single Co atom adsorbed on Rh(111) at a biaxial strain of −1.5%; PBEsol; distance to the nearest Rh atom (at its lowest site): 2.33 Å; height above the clean surface's outermost atom (at its lowest site): 1.75 Å; Bader charge (at its lowest site): 0.33 e; magnitude of its Hirshfeld spin moment (at its lowest site): 2.15 μB; energy in the hcp hollow less that in the fcc hollow: -0.044 eV